Calculated properties

crystal & symmetry & system & method & remark & result & expt. \\
\hline
AlGaS3 & R3c & - & DFT (LDA) & - & elastic Debye temperature θ_D 462.0 K & - \\
ordered Mg0.4Cd0.4Hg0.2S0.2Se0.8 & Pm, #6 & - & PET-OMAD-S (machine-learned potential) & - & formation energy -0.8 eV/atom & - \\
W-Cr compound W2Cr5 & C2/m, #12 & - & SevenNet-0 (machine-learned potential) & without LO-TO splitting & highest optical phonon frequency at Γ 248 1/cm & - \\
Cu-Sn compound CuSn4 & Ccce, #68 & - & DFT (PBE) & - & DOS within ~0.2 eV of E_F 0.427 states/eV per atom & - \\
WC-type MoN & P-6m2 & (11-20) surface, 7.2 Å film & DFT (r2SCAN) & - & WF 4.4 eV & MoN (phase not stated): work function 5.33 eV (capacitor top electrode material) \\
ordered Sn0.375Si0.625 & Amm2, #38 & In substitutional on Sn (In_Sn) (site 2 of 3), 1-in-12 replacement & DFT (PBEsol) & - & ΔE_sub 0.2 eV & - \\
B2 LuAu & Pm-3m & (110) surface, 9.8 Å film & DFT (PBEsol) & - & calculated energy band gap 0.0 eV & bulk LuAu (CsCl type, Pm-3m): band gap 0 eV (a metal, no gap) \\
Na2GeO3 & Cm & Sb substituting for Ge, 1 in 6 & DFT (PBE) & - & net spin magnetisation per cell 1 μB; maximum spin magnetic moment on a single atom 0.255 μB & - \\
GeSi5 & Cm, #8 & P substitutional on Si (P_Si) (site 1 of 10), 1-in-30 replacement & DFT (r2SCAN) & doubtful & calculated largest E_g near the Fermi energy 0.314 eV & - \\
rock-salt hafnium carbide(001) & Fm-3m, #225 & 13.8 Å thin film & PET-OMAD-S (machine-learned potential) & - & surface energy γ 1.9 J/m² & HfC (phase not stated): mean surface energy 1.825 J/m² (1773 K, multiphase equilibrium) \\
TaMoN2 (tantalum molybdenum nitride) & P-3m1, #164 & (10-10) slab, 10.0 Å thin film & DFT (PBE) & - & surface energy γ 1.9 J/m² & - \\
Sn3CGe2(11-20) & P3m1, #156 & 8.1 Å thin film & DFT (PBE) & doubtful: the gap is so narrow that the bands may be crossed or inverted & calculated smallest direct gap 0.134 eV & - \\